Simulation summary

TiSi2 (titanium disilicide) [P6222, #180], C40 structure, uniaxial tension along [10-10], all other stress components relaxed by DFT (r2SCAN) → deformation energy ΔE at 15% strain in tension 201.6 meV atom⁻¹